Computed values

[HSE06 on r2SCAN geometries] amorphous InGaZnO4 (cooled at 3 K/ps), O atom (bonded to 2 Ga and 1 Zn; 3.61 Å from the defect) at interstitial H (charge +1; as a hydroxyl; nearest metals Ga at 2.3 Å, Zn at 2.4 Å, Zn at 2.5 Å, Ga at 2.6 Å and Zn at 3.2 Å) (remark: such values missed their lab check; a learned potential made the glass): oxygen-17 quadrupolar coupling C_Q = 5.14 MHz
[harmonic transition-state theory on rev-vdW-DF2] HCO_ads → CH_ads + O_ads on aluminum-terminated theta-phase CuAl2(001) (remark: this method missed its lab check on barriers): log10 of the forward rate constant in s⁻¹ at 200 °C = 6.8, log10 of the forward rate constant in s⁻¹ at 300 °C = 8.0, log10 of the forward rate constant in s⁻¹ at 400 °C = 8.8, log10 of the reverse rate constant in s⁻¹ at 300 °C, per site at unit coverages = -9.3
[r2SCAN+rVV10] a free-standing (111) film of 5 cation layers cut from monoclinic (P21/c) HfO2, with 4 H2O taken up on each face per 49 Å² cell (remark: not checked against measurements): cation sublattice layer spacing L1–L2 (L1 at the surface, both faces averaged) = 2.816 Å, cation sublattice layer spacing L2–L3 (L1 at the surface, both faces averaged) = 2.816 Å
[PBE0-D3(BJ)//ωB97X-D3(BJ)] gaseous (SiMe2OMe)2O, name: 1,3-dimethoxytetramethyldisiloxane: vertical ionization potential = 9.32 eV